Computed values

PET-OMAD-S+D3(BJ) (machine-learned potential) run on rhombohedral LaGaSc₂O₆ in No. 146, -1.2% (101̄0) biaxial strain finished: cell volume per atom = 11.7 A^3/atom